Simulation summary

Within r2SCAN+D4, ClCuHgS (Pmc2₁) is found to have a total magnetic moment per atom of 0.00 μB per atom.
Within r2SCAN+rVV10, KWO2N (P4mm) is found to have a total magnetic moment per atom of 0.00 μB per atom.
Within r²SCAN, NbVO5 (Cc) is found to have a total magnetic moment per atom of 0.00 μB per atom.
CaCoGe₂ (Cmcm) was studied in GGA-PBEsol, where its total magnetic moment per atom equals 0.00 μB per atom.
Within r²SCAN, BaPt₂Ra₃ (R3m) is found to have a total magnetic moment per atom of 0.00 μB per atom.
H₆Na₂Pt (Fm3̄m) was studied in r²SCAN, where its total magnetic moment per atom equals 0.00 μB per atom.
AgFeSe₂ (Pmc2₁) was studied in r2SCAN+rVV10, where its total magnetic moment per atom equals 0.00 μB per atom.
NaNO3 (R32) was studied in r²SCAN, where its total magnetic moment per atom equals 0.00 μB per atom.
Within r²SCAN, NaLuF4 (I4/mcm) is found to have a total magnetic moment per atom of 0.00 μB per atom.
PdSn₃Sr (I4mm) was studied in r²SCAN, where its total magnetic moment per atom equals 0.00 μB per atom.
B₂Na₂O₆Pt (R3̄) was studied in r²SCAN, where its total magnetic moment per atom equals 0.00 μB per atom.
Within r²SCAN, AlBe₂MgN₃ (P6₃mc) is found to have a total magnetic moment per atom of 0.00 μB per atom.
Rb2LiLaF6 (Fm-3m) was studied in r²SCAN, where its total magnetic moment per atom equals 0.00 μB per atom.
ScRhSn (Pnma) was studied in GGA-PBE, where its total magnetic moment per atom equals 0.00 μB per atom.
Sr2NiCu (P63/mmc) was studied in r²SCAN, where its total magnetic moment per atom equals 0.00 μB per atom.
Within r2SCAN+rVV10, ClCrS (F4̄3m) is found to have a total magnetic moment per atom of 0.00 μB per atom.
PdAlO2 (P63/mmc) was studied in r²SCAN, where its total magnetic moment per atom equals 0.00 μB per atom.
GaPO4 (I-4) was studied in HSE, where its total magnetic moment per atom equals 0.00 μB per atom.
BaLa₂S₄ (I4̄2d) was studied in r²SCAN, where its total magnetic moment per atom equals 0.00 μB per atom.
Within r²SCAN, C₃N₂Ti₅ (R3̄m) is found to have a total magnetic moment per atom of 0.00 μB per atom.
Within r²SCAN, F₆GaLiRb₂ (P4/mmm) is found to have a total magnetic moment per atom of 0.00 μB per atom.
PdAuAl (P4/mmm) was studied in r²SCAN, where its total magnetic moment per atom equals 0.00 μB per atom.
LaTcRh2Si2 (Cmmm) was studied in r²SCAN, where its total magnetic moment per atom equals 0.00 μB per atom.
P₂Rb₂Ti (Ibam) was studied in r²SCAN, where its total magnetic moment per atom equals 0.00 μB per atom.